Calculated properties

With r2SCAN+rVV10, we obtain for Co2La2S5 (space group Pnma) a volume of 19.7 Å³ per atom.
With r2SCAN meta-GGA, we obtain for TcMnO4 (space group I41md) a theoretical band gap of 0.00 eV.